DD-r2SCANH predicts that In3AlP2Sb2 (Cmm2) has a computed widest gap near the Fermi level of 0.824 eV and a computed gap between filled and empty levels of 0.824 eV.
evGW0@r2SCAN gives O-site Se (Se_O) (4-fold site) in Bi3InO6 (R-3) (1/24 substitution) a computed widest gap near the Fermi level of 2.964 eV and a computed gap between filled and empty levels of 2.964 eV.
HSE gives Zr2AlN (R-3m) a density of states within about 0.4 eV of the Fermi level of 0.319 states/eV per atom.
r2SCAN+rVV10 gives an atomically thin sheet of MnSnSe4 (P2/m) (1-layer-thick film) a formation energy of -0.46 eV/atom.
r2SCAN+rVV10 predicts that a neutral native Ti interstitial (Ti_i) in TiNi3Si4 (Pm) (32 atoms per supercell) (remark: doubtful: a label or description may not fit the structure that was computed) has a density of states within about 0.4 eV of the Fermi level of 0.462 states/eV per atom.
r²SCAN gives Y2Nb16C9 (R3m) (long dopant–dopant distance) a density of states within about 0.4 eV of the Fermi level of 0.550 states/eV per atom and an interaction energy of the pair (negative for attraction) of -0.157 eV.
PBEsol+D3 predicts that a sheet of In4AlGa3S6Se2 (remark: doubtful) has an ionization potential of 6.06 eV.
r2SCAN+D3(BJ)-ATM predicts that BaAgGa3(100) surface (I4mm) (slab thickness = 9.0 Å) has a computed band gap of 0.00 eV.